Ge2BiSb3Te8, 2D sheet, +0.75% biaxial strain in its plane / MACE-MPA-0 (machine-learned potential) / energy relative to the unstrained cell 0.680 meV/atom / mean in-plane stress, positive in tension 0.627 N/m
SnGeSi4O12 (C2), +1% biaxial strain in the (001) plane / PET-OMat-S (machine-learned potential) / energy relative to the unstrained cell 0.815 meV/atom / mean in-plane stress, positive in tension 0.924 GPa
InGaAlSb3 (Imm2), +1% biaxial strain in the (100) plane / PET-OMat-S (machine-learned potential) / energy relative to the unstrained cell 1.664 meV/atom / mean in-plane stress, positive in tension 0.834 GPa
Ba2SrTi3O9 (P4mm), +3% biaxial strain in the (100) plane, other dimensions held / DFT-PBEsol (remark: doubtful) / energy relative to the unstrained cell 19.23 meV/atom
Ba3SnNb2O9 (P-3m1), +0.75% shear strain between [11-20] and [1-100] / PET-MAD-S 1.6 (machine-learned potential) / energy relative to the unstrained cell 0.163 meV/atom / shear stress 0.456 GPa
ZrSi2O6 (C222), -2.4% biaxial strain in the (001) plane / DFT (LDA) / energy relative to the unstrained cell 5.972 meV/atom / mean in-plane stress, positive in tension -2.239 GPa
Nb3WS4Se4, 2D sheet, +3% uniaxial strain in its plane, at right angles to a shortest lattice vector / PET-OMat-S (machine-learned potential) / energy relative to the unstrained cell 6.322 meV/atom / uniaxial stress, positive in tension 2.091 N/m
elemental phosphorus, 2D sheet, +1.6% biaxial strain in its plane / vdW-DF-C09 / energy relative to the unstrained cell 4.922 meV/atom / mean in-plane stress, positive in tension 1.313 N/m
InAlN2 (P3m1), +1.5% uniaxial strain along [0001] / DFT-PBEsol / energy relative to the unstrained cell 2.235 meV/atom / uniaxial stress, positive in tension 3.940 GPa
Ta3VO10 (Amm2), -0.8% biaxial strain in the (001) plane / DFT-r2SCAN / energy relative to the unstrained cell 1.179 meV/atom / mean in-plane stress, positive in tension -1.463 GPa
beta-copper aluminum dioxide, +3% biaxial strain in the (010) plane / rigid-ion Morse (force field) (remark: doubtful: it relaxed to a cell whose proportions differ from the given one's by over 8%) / energy relative to the unstrained cell 10.94 meV/atom / mean in-plane stress, positive in tension 6.722 GPa
pyrite-type magnesium ditelluride, +3% biaxial strain in the (111) plane / MACE-MPA-0 (machine-learned potential) / energy relative to the unstrained cell 11.07 meV/atom / mean in-plane stress, positive in tension 1.873 GPa
rock-salt NaCl, -1.5% uniaxial strain along [111] / PBE+D3 / energy relative to the unstrained cell 0.533 meV/atom / uniaxial stress, positive in tension -0.455 GPa
W3Mn3Pt2 (P-6m2), +1.5% biaxial strain in the (11-20) plane / PET-OMat-S (machine-learned potential) / energy relative to the unstrained cell 8.581 meV/atom / mean in-plane stress, positive in tension 6.021 GPa
K2BaSnO4 (C2/m), +2.4% biaxial strain in the (100) plane / DFT-PBEsol / energy relative to the unstrained cell 8.604 meV/atom / mean in-plane stress, positive in tension 3.377 GPa
CdZn2O3 (Cm), +0.75% uniaxial strain along [100] / DFT-PBE / energy relative to the unstrained cell 0.159 meV/atom / uniaxial stress, positive in tension 0.696 GPa
wurtzite indium mononitride (P63mc), +1.5% biaxial strain in the (0001) plane / DFT-PBEsol / energy relative to the unstrained cell 4.936 meV/atom / mean in-plane stress, positive in tension 3.619 GPa
Ag2PdO2 (Immm), +1.2% biaxial strain in the (001) plane / MACE-MPA-0 (machine-learned potential) / energy relative to the unstrained cell 1.883 meV/atom / mean in-plane stress, positive in tension 1.690 GPa
ordered YSc0.5In0.5N2 (P2/m), -1% biaxial strain in the (010) plane / MACE-MPA-0+D3(BJ) (machine-learned potential) / energy relative to the unstrained cell 3.159 meV/atom / mean in-plane stress, positive in tension -3.907 GPa
ordered W0.5Mo0.5 (Cmmm), +2% biaxial strain in the (010) plane / DFT-PBE (remark: doubtful) / energy relative to the unstrained cell 16.81 meV/atom
wurtzite gallium monophosphide (P63mc), -1% biaxial strain in the (10-10) plane / DFT (LDA) / energy relative to the unstrained cell 2.552 meV/atom / mean in-plane stress, positive in tension -1.989 GPa
thallium bismuth diselenide (R-3m), +2% biaxial strain in the (0001) plane / revPBE / energy relative to the unstrained cell 4.546 meV/atom / mean in-plane stress, positive in tension 1.132 GPa
ordered Hf0.25Zr0.75O2 (P-4m2), -2.4% uniaxial strain along [001] / MACE-MPA-0 (machine-learned potential) / energy relative to the unstrained cell 5.994 meV/atom / uniaxial stress, positive in tension -7.134 GPa
SiO2 (P6422), -2.4% biaxial strain in the (0001) plane, other dimensions held / r2SCAN+rVV10 / energy relative to the unstrained cell 15.81 meV/atom / mean in-plane stress, positive in tension -7.471 GPa
Ga2AlPAs2 (Imm2), -0.5% biaxial strain in the (001) plane / PET-OMat-S (machine-learned potential) / energy relative to the unstrained cell 0.401 meV/atom / mean in-plane stress, positive in tension -0.558 GPa
Al4Te2SeS (P3m1), +0.8% biaxial strain in the (0001) plane / PBE+D3(BJ) / energy relative to the unstrained cell 0.982 meV/atom / mean in-plane stress, positive in tension 0.761 GPa
Ti2ZrMoC4 (C2/m), -0.5% biaxial strain in the (001) plane / PET-MAD-S 1.6 (machine-learned potential) / energy relative to the unstrained cell 0.916 meV/atom / mean in-plane stress, positive in tension -2.722 GPa
Mn6PtNiN2 (P4/mmm), -1.2% biaxial strain in the (001) plane / DFT (LDA) (remark: doubtful) / energy relative to the unstrained cell 6.960 meV/atom
CdHgS2 (Cm), +0.5% uniaxial strain along [100] / Stillinger-Weber (force field) / energy relative to the unstrained cell 0.154 meV/atom / uniaxial stress, positive in tension 0.408 GPa
Ti3InN (Pm-3m), +2.25% uniaxial strain along [110] / DFT-PBEsol / energy relative to the unstrained cell 1.252 meV/atom / uniaxial stress, positive in tension 2.072 GPa
Ag3Cu4Al3 (P3m1), +3% biaxial strain in the (0001) plane / PET-MAD-S 1.6 (machine-learned potential) / energy relative to the unstrained cell 13.08 meV/atom / mean in-plane stress, positive in tension 4.362 GPa
ordered In0.5Ga0.5N (Pmc21), -1.5% uniaxial strain along [010] / GFN1-xTB (tight binding) / energy relative to the unstrained cell 1.100 meV/atom / uniaxial stress, positive in tension -1.557 GPa